{"formula": "clean m-WO3(001) surface with an adsorbed Ir_2 cluster", "case": "unreacted with the surface", "xc": "HSE06+D3(BJ)//r2SCAN+rVV10", "remark": "the same calculation in r2SCAN+rVV10 missed its lab check; an atom lies within the surface", "energy of the heaped or upright form less the flat-lying form [eV]": 0.38}
{"formula": "Re4 cluster adsorbed on clean GaAs(110)", "case": "unreacted with the surface", "xc": "HSE06+D3(BJ)//r2SCAN+rVV10", "remark": "the same calculation in r2SCAN+rVV10 missed its lab check; may include a change of the surface itself; an atom lies within the surface; rests on an intact structure that is metastable against reacting with the surface; the flat form isn't level", "energy of the heaped or upright form less the flat-lying form [eV]": 1.10}
{"formula": "a 4-atom Sb cluster on Pt(111)", "case": "unreacted with the surface", "xc": "r2SCAN+rVV10", "remark": "this method missed its lab check; a larger cell may hold a lower, longer shape; the program warned about an electronic state", "energy of the heaped or upright form less the flat-lying form [eV]": 3.00}
{"formula": "Ag_3 adsorbed on the (2×1) O/W(110) surface with 0.50 ML O in triply coordinated sites", "case": "unreacted with the surface", "xc": "r2SCAN+rVV10", "remark": "this method missed its lab check", "energy of the heaped or upright form less the flat-lying form [eV]": 0.72}